Simulation summary

Formula, Symmetry, Case, Method, Result
ilmenite-type zinc metatitanate, -, (01-12) face, "HSE06, as a correction to r2SCAN+rVV10", ionisation energy by HSE06 7.65 eV; electron affinity by HSE06 2.90 eV
Al1 Au2 In1, P21/m, (11-2) face, r2SCAN, surface energy 0.7 J/m2
cesium tetrachloromanganate(II), I4/mmm, -, r2SCAN+U+rVV10, calculated least direct gap 4.78 eV; calculated band gap with spin-orbit coupling 4.66 eV
RbCuThTe3, Cmcm, -, r2SCAN+rVV10, "electrons' distance to the next band at their edge 0.36 eV; holes' least distance to the next band, among the states near their edge 0.17 eV; hole mass in the lightest direction 0.32 mₑ; hole mass in the heaviest direction 6.50 mₑ; distance from the holes' edge to the other spin's 0.00 eV; holes' distance to the next band at their edge 0.25 eV"